DFT results

With r2SCAN meta-GGA, we obtain for Cu2GeS2Te in Imm2 (uniaxial strain ε = -2% along [010]) a lowest optical phonon at the zone centre (negative if imaginary) of 67.27 cm⁻¹.